## MgCu2SnTe4 (space group I-42m)
rSCAN results
remark: doubtful: it includes the strain energy of another functional's geometry
energy of formation: -0.39 eV per atom

## NiRuVHf (space group P4mm)
SevenNet-l3i5 (machine-learned potential) results
remark: without LO-TO splitting
top optical phonon: 262 cm⁻¹

## Ge2BiSbTe5 (space group P1)
r2SCAN results
density: 6.256 g/cm³
mean distance to the nearest neighbour: 2.820 Å
lattice constant a: 7.474 Å
lattice constant b: 7.503 Å
lattice constant c: 11.63 Å
mean distance from the Ge site to its 6 nearest neighbours: 3.083 Å

## YAlCO (space group R-3m), -2.4% uniaxial strain along [11-20], other dimensions held
PBEsol results
hole mass (harmonic mean over directions): 0.425 m_e
energy relative to the unstrained cell: 7.908 meV/atom
uniaxial stress, positive in tension: -7.999 GPa